With HSE06, we obtain for potassium manganese chloride (space group Pnma, orthorhombic) a HSE06 mean altermagnetic band splitting of 0.001 eV.